DFT results

1. BiCuLi2S4 in I-42m: DFT (r2SCAN) (remark: doubtful: the cell and its end members may not have kept one structure) ΔE_mix vs. I-42m Cu3BiS4 and I-42m Li3BiS4 11.41 meV/atom